Calculated properties

Formula & Space group & Case & experimental value & Functional & Remark & Result \\
\hline
TiZr$_2$HfO$_8$ & Pm, no. 6 & (001) plane strained biaxially by +3%, remaining dimensions unchanged & - & PBEsol & without LO-TO splitting & highest-frequency Γ mode without LO–TO splitting 879 cm^-1 \\
Lu$_4$Se$_3$O$_4$ & Amm2, no. 38 & - & - & PBEsol & doubtful & hole effective mass m$_h$* harmonically averaged over directions 0.148 m_0 \\
Au$_2$ZnSiS$_4$ & Pmn2$_1$, no. 31 & - & - & r2SCAN & - & mean atomic volume 21.1 Å3/atom \\
RhRbCs$_2$F$_6$ & R-3, no. 148 & - & - & PBEsol & - & total (electronic + ionic) dielectric constant 8.6 \\
scheelite-type calcium tungstate & - & uniaxial strain ∥ [001]: -1% & unstrained CaWO4 (scheelite, I41/a): a = 5.24, c = 11.35 Å (powder, XRD); unstrained CaWO4 (tetragonal, I41/a): density = 6.12 g/cm³ (293 K, X-ray density) & r2SCAN & - & lattice parameter a 5.255 Å; c-axis lattice parameter 11.23 Å; crystal density 6.169 g/cc; ⟨d$_{NN}$⟩ 1.895 Å; minimum first-shell coordination distance d$_{min}$ of Ca 2.423 Å; maximum distance from Ca to its first-shell neighbors 2.473 Å \\
AlInGa4P2Sb4 & Cm & - & - & r2SCAN & - & mean atomic volume 27.0 Å3/atom \\
NiAuSn & I4/mmm & - & - & MACE-MPA-0 (machine-learned potential) & - & mean atomic volume 17.8 Å3/atom \\
YNaAs$_2$O$_7$ & C2, no. 5 & uniaxial strain ∥ [100]: -2% & - & r2SCAN+D3(BJ)-ATM & - & mean clamped-ion dielectric constant 2.906; orientationally averaged refractive index in the long-wavelength limit 1.705 \\
VGeP & I4mm & - & - & N12 & without LO-TO splitting & highest-frequency Γ mode without LO–TO splitting 333 cm^-1 \\
Ag$_3$Zr$_2$ & P4/nmm, no. 129 & - & - & r2SCAN+SOC & - & E$_f$ -0.08 eV per atom \\
Zn$_3$MgNa$_2$Rb$_2$As$_4$ & Fmm2, no. 42 & - & - & PBEsol & doubtful: the gap is so narrow that the bands may be inverted & CBM effective mass 0.06 m_0 \\
ZnCdAl2Br8 & P1 & - & - & SevenNet-l3i5+D3(BJ) (machine-learned potential) & without LO-TO splitting & highest-frequency Γ mode without LO–TO splitting 427 cm^-1 \\
AlGa$_2$AsSb$_2$ & P3m1, no. 156 & uniaxial strain ∥ [0001]: +1.5% & - & PET-OMat-S (machine-learned potential) & - & strain-induced change in total energy 1.857 meV atom⁻¹; σ$_{uniaxial}$ (tensile > 0) 1.409 GPa \\
ordered VW$_{0.5}$Mo$_{0.5}$ & Fm-3m, no. 225 & under 1.5 GPa & - & LDA & without LO-TO splitting & highest-frequency Γ mode without LO–TO splitting 302 cm^-1 \\
Sn$_2$Cd$_3$ZnSr$_2$Si$_2$ & C2, no. 5 & - & - & HISS & - & calculated energy gap 0.00 eV \\
WPbF$_6$ & R-3, no. 148 & - & - & BEEF-vdW & - & calculated energy gap 0.00 eV \\
MgSrS$_4$ & I222, no. 23 & - & - & r2SCAN & - & total (electronic + ionic) dielectric constant 10.3 \\
LaNbO4 & Cmc21 & - & - & LDA & doubtful: it includes the strain energy of another functional's geometry & E$_f$ -3.52 eV per atom \\
Ag4Ti2SeSTe4 & Cm, #8 & - & - & HSE06 & - & CBM effective mass 0.76 m_0 \\
AuGaIn$_2$O$_6$ & P-1, no. 2 & - & - & PBEsol & - & modulus of rigidity (Hill average) 66.20 GPa; Hill-averaged Young's modulus 175.6 GPa; ν$_H$ 0.327; polycrystalline P-wave velocity 5.500 km/s; S-wave velocity of the polycrystalline material 2.791 km/s \\
ordered Al$_{0.75}$Ga$_{0.25}$N & P-4m2, no. 115 & - & - & PBEsol & without LO-TO splitting & highest-frequency Γ mode without LO–TO splitting 812 cm^-1 \\
Zn$_3$Au$_2$Sc$_3$ & P-62m, no. 189 & - & - & PET-OMAD-S (machine-learned potential) & without LO-TO splitting & highest-frequency Γ mode without LO–TO splitting 270 cm^-1 \\
CuNiZrSi$_2$ & I-4m2, no. 119 & - & - & MACE-MPA-0 (machine-learned potential) & - & mean atomic volume 14.0 Å3/atom \\
Mg4SnC2Sb & P-6m2 & - & - & PET-OMAD-S (machine-learned potential) & - & softest optical mode frequency at q = 0 (negative if unstable) 24.78 cm^-1 \\